Calculated properties

gaseous TaF4(NiPr2)⁺, doublet, cation of: (diisopropylamido)tetrafluorotantalum | ωB97X-D3(BJ) (remark: the ion is at best metastable) | q_Hirshfeld(Ta) 1.01 e | lowest F Hirshfeld atomic charge -0.19 e | highest Hirshfeld charge on any F atom -0.14 e | Hirshfeld charge on the diisopropylamido ligand 0.64 e | unpaired spin population on tantalum from Hirshfeld analysis 0.01 | lowest Hirshfeld spin population (Nα − Nβ) on one F atom 0.00